Computed values

According to RPBE//rev-vdW-DF2, the reaction Ru(acac)2(CO)2* → Ru(CH3C(O)CHC(CH2)O)(acac)(CO)2* + H* on Ru(0001) precovered with 13.2 Al per nm² (1.59 nm² cell, acac: acetylacetonate) (remark: the surface itself rearranges; the search may have missed a lower arrangement of the layer; it binds differently on the clean surface) has an ETS(covered) − ETS(clean), both relative to the gas phase of 0.77 eV.
At the rev-vdW-DF2 level, MoF6* → MoF5* + F* on Mo(110) precovered with 10.7 Si/nm² (1.12 nm² cell) (remark: this method missed its lab check on clean surfaces' barriers; the surface itself rearranges; only an estimate, as no saddle converged; the clean surface's value is doubtful; further bonds break past the saddle) shows an ETS(covered) − ETS(clean), both relative to the gas phase of 0.16 eV.